First-principles data

At the DFT (r2SCAN) level, ZrNiAu (I4mm) shows a CIE L* of 76, an a* of 0.00, a CIE 1976 b* coordinate of 0.00 and a CIELAB chroma C* of 0.00.
According to DFT (r2SCAN), CrRh$_4$Pt$_4$ (I4/mmm, no. 139) has a CIE L* of 88, an a* of 1, a CIE 1976 b* coordinate of 1 and a CIELAB chroma C* of 2.
According to DFT (r2SCAN), Ca3Rh2Sn7 (Cmmm) has a CIE L* of 75, an a* of 3, a CIE 1976 b* coordinate of -1 and a CIELAB chroma C* of 3.
According to DFT (r2SCAN), MgIrPtZn (F$\bar{4}$3m, no. 216) has a CIE L* of 82, an a* of 0.00, a CIE 1976 b* coordinate of 3 and a CIELAB chroma C* of 3.
At the DFT (r2SCAN) level, Ba$_2$Ni$_2$Au (Immm, no. 71) shows a CIE L* of 76, an a* of -1, a CIE 1976 b* coordinate of 0.00 and a CIELAB chroma C* of 1.
At the DFT (r2SCAN) level, Nb$_8$Ge (Fmmm, no. 69) shows a CIE L* of 81, an a* of 2, a CIE 1976 b* coordinate of 5 and a CIELAB chroma C* of 6.
At the DFT (r2SCAN) level, AuBe5-type UNi$_5$ shows a CIE L* of 83, an a* of -1, a CIE 1976 b* coordinate of 4 and a CIELAB chroma C* of 4.
At the DFT (r2SCAN) level, Cu$_5$Zn$_3$ (P4/mmm, no. 123) shows a CIE L* of 95, an a* of -5, a CIE 1976 b* coordinate of 34 and a CIELAB chroma C* of 34.